First-principles data

## ordered Cs₀.₅Rb₀.₅HCl₂ in I422
hybrid DFT (HSE06) results
calculated energy gap: 6.69 eV

## ordered Ga₀.₈Al₀.₂P₀.₆As₀.₄ in R3m
MACE-MPA-0+D3(BJ) (machine-learned potential) results
E_form: -0.40 eV atom⁻¹

## NaRhF₆ in R3̄
BLYP results
electronic DOS in a window of about ±0.2 eV centered on the Fermi energy: 0.894 states/eV per atom
spin polarisation of the electronic states near the Fermi level: -99.99 %
largest single-site spin moment (m_max): 1.113 μB

## HfVSi2O7 in C2
DFT-PBEsol results
remark: without LO-TO splitting
highest Γ-point phonon frequency: 1168 cm-1

## ordered MgS₀.₅Se₀.₅ in I4̄2d
PET-OMAD-S (machine-learned potential) results
compression modulus: 50 GPa

## TaNb4N5 in P-6m2
hybrid DFT (HSE06) results
average volume per atom: 10.7 Å3/atom

## CuAuCdSiTe₄ in I4̄
DFT (r2SCAN) results
harmonic mean of the directional hole effective masses: 0.129 m0
frequency of the highest optical mode at Γ in the computed cell: 339.1 cm-1
mixing energy relative to Cu₂CdSiTe₄ and Au₂CdSiTe₄ in the I4̄2m structure: -1.230 meV/atom

## SrFeCoSi2 in I-4m2, +2.25% biaxial strain in the (001) plane, other dimensions held
DFT (r2SCAN) results
electronic DOS in a window of about ±0.2 eV centered on the Fermi energy: 0.519 states/eV per atom
energy difference ΔE with respect to the unstrained lattice: 14.40 meV/atom
average of the two in-plane principal stresses (tension taken as positive): 5.914 GPa

## HfZrMo4 in F-43m
DFT-PBEsol results
remark: without LO-TO splitting
highest Γ-point phonon frequency: 338 cm-1

## ordered Sn₀.₁Ge₀.₁Si₀.₈ in Cm
WC results
remark: doubtful: the gap is so narrow that the bands may be inverted
harmonic mean of the directional hole effective masses: 0.196 m0

## CdGeN2 in I-42d
hybrid DFT (HSE06) results
calculated lowest direct bandgap: 2.038 eV

## MgCd₂Zn₄O₇ in Cm, +1% biaxial strain in the (001) plane
PBE0 results
calculated energy gap: 2.82 eV